Calculated properties

[HSE06 on r2SCAN geometries] a-InGaZnO4 obtained at a quenching rate of 3 K ps⁻¹, Ga atom (bonded to 4 O at 1.82 to 1.91 Å), defect-free, quenched sample 7 (remark: such values missed their lab check; a learned potential made the glass): ⁷¹Ga C_Q = 14.5 MHz